Computed values

Calculations on a free-standing (010) slab of polar orthorhombic (Pca21) HfO$_2$ with 5 cation layers (polar axis along c, clean surfaces) with one-shot HSE06 on r2SCAN+rVV10 orbitals and geometries (remark: not checked against measurements) yield an energy of the parent bulk crystal relative to the bulk monoclinic (P21/c) phase of 71.9 meV per cation.
With HSE06 on r2SCAN+rVV10 geometries, we obtain for a free-standing (001) film of 4 cation layers cut from polar orthorhombic (Pca21) ZrO2 (polar axis c, with 2 × (O replaced by 2 F) on each face per 27 Å² cell, faces named by its polarization as cut) (remark: not checked against measurements) an energy of the parent bulk crystal relative to the bulk monoclinic (P21/c) phase of 62.7 meV per cation.
With r2SCAN on r2SCAN+rVV10 geometries, we obtain for a free-standing (111) film of 5 cation layers cut from polar orthorhombic (Pca21) Hf0.5Zr0.5O2 (polar axis c, Hf and Zr in alternate planes, with 1 HF taken up on each face per 45 Å² cell) (remark: not checked against measurements) an energy of the parent bulk crystal relative to the bulk monoclinic (P21/c) phase of 54.6 meV per cation.